Co1 Pt2 Rh1 (No. 12), (010) surface, 5.4 Å thick / DFT-PBEsol / mean nearest-neighbour distance: 2.514 angstrom / slab thickness d between the centres of the outermost atoms: 3.925 angstrom / shortest interatomic distance: 2.439 angstrom
O4 Sn1 V1 (No. 65), (100) surface, 13.0 Å thick / DFT-PBEsol / mean nearest-neighbour distance: 1.902 angstrom / slab thickness d between the centres of the outermost atoms: 12.85 angstrom / shortest interatomic distance: 1.746 angstrom
rock salt ScS, (001) surface, 10.3 Å thick / DFT-PBEsol / mean nearest-neighbour distance: 2.524 angstrom / slab thickness d between the centres of the outermost atoms: 8.059 angstrom / shortest interatomic distance: 2.460 angstrom
Al2 C1 Hf6 N1 (No. 12), (110) surface, 6.3 Å thick / DFT-PBEsol / mean nearest-neighbour distance: 2.275 angstrom / slab thickness d between the centres of the outermost atoms: 5.200 angstrom / shortest interatomic distance: 2.026 angstrom
PTeAsSe2 (Cm), sheet, 2 layers / PBE+D3(BJ) / mean nearest-neighbour distance: 2.513 angstrom / distance between the outermost atomic planes: 12.34 angstrom / mean interlayer spacing ⟨d⟩: 6.653 angstrom
Al3 As1 P2 (No. 156), (112̄0) surface, 3.9 Å thick / DFT-PBE / mean nearest-neighbour distance: 2.329 angstrom / slab thickness d between the centres of the outermost atoms: 2.613 angstrom / shortest interatomic distance: 2.304 angstrom
Mn1 Si2 W1 (No. 38), (010) surface, 4.5 Å thick / DFT-PBEsol (remark: doubtful) / mean nearest-neighbour distance: 2.290 angstrom / slab thickness d between the centres of the outermost atoms: 3.740 angstrom / shortest interatomic distance: 1.969 angstrom
Al2 Ba3 Si2 (No. 71), (010) surface, 5.1 Å thick / DFT-PBE / mean nearest-neighbour distance: 2.825 angstrom / slab thickness d between the centres of the outermost atoms: 4.773 angstrom / shortest interatomic distance: 2.518 angstrom
NbWMo (Fmm2), (100) surface, 6.4 Å film / DFT-PBE / mean nearest-neighbour distance: 2.605 angstrom / slab thickness d between the centres of the outermost atoms: 4.888 angstrom / shortest interatomic distance: 2.565 angstrom
Al1 Ga1 In1 N3 (No. 156), (112̄0) surface, 8.2 Å thick / DFT-PBE / mean nearest-neighbour distance: 1.927 angstrom / slab thickness d between the centres of the outermost atoms: 7.134 angstrom / shortest interatomic distance: 1.817 angstrom
rutile VO₂ (No. 136), (100) surface, 9.1 Å thick / DFT-PBEsol / mean nearest-neighbour distance: 1.827 angstrom / slab thickness d between the centres of the outermost atoms: 8.758 angstrom / shortest interatomic distance: 1.746 angstrom
O5 Ta2 (No. 65), (010) surface, 6.5 Å thick / DFT-PBEsol / mean nearest-neighbour distance: 1.926 angstrom / slab thickness d between the centres of the outermost atoms: 4.522 angstrom / shortest interatomic distance: 1.879 angstrom
Ag1 Au2 Cu1 Sn2 (No. 71), (100) surface, 8.0 Å thick / DFT-PBE / mean nearest-neighbour distance: 2.713 angstrom / slab thickness d between the centres of the outermost atoms: 6.048 angstrom / shortest interatomic distance: 2.653 angstrom
Pb1 S1 Se1 Sn1 (No. 156), (112̄0) surface, 8.1 Å thick / DFT-PBEsol / mean nearest-neighbour distance: 2.711 angstrom / slab thickness d between the centres of the outermost atoms: 6.099 angstrom / shortest interatomic distance: 2.694 angstrom
C2 Ga1 V1 (No. 186), (112̄0) surface, 4.9 Å thick / DFT-PBEsol / mean nearest-neighbour distance: 1.865 angstrom / slab thickness d between the centres of the outermost atoms: 3.278 angstrom / shortest interatomic distance: 1.771 angstrom
Cd1 P2 Sn1 (No. 156), (112̄0) surface, 6.2 Å thick / DFT-PBEsol / mean nearest-neighbour distance: 2.474 angstrom / slab thickness d between the centres of the outermost atoms: 4.725 angstrom / shortest interatomic distance: 2.401 angstrom